Computed values

NiSi (Pmmn) by LDA => density of states within about 0.2 eV of the Fermi energy 0.277 states/eV per atom, average band velocity magnitude at E_F 5.922 10⁵ m/s
FePdAs (P4/nmm) by rVV10 => density of states within about 0.2 eV of the Fermi energy 0.793 states/eV per atom, spin polarization near E_F -76.55 %, G_Hill 29.07 GPa, Hill Young's modulus E_H 81.83 GPa, stiffness matrix element C11 194.9 GPa, stiffness matrix element C12 109.3 GPa